Computed values

We ran DD-RSH-CAM on tellurium-site bismuth in Cd3SSeTe [Cc, no. 9] (1 in 6) (remark: doubtful: the run may have ended in a false, metastable or unconverged electronic or spin state) and found that its calculated max. energy gap near EF is 0.444 eV, its calculated E_LUMO − E_HOMO is 0.000 eV, its M_tot per cell is 0.000 Bohr magnetons and its largest atomic spin magnetic moment is 0.000 Bohr magnetons.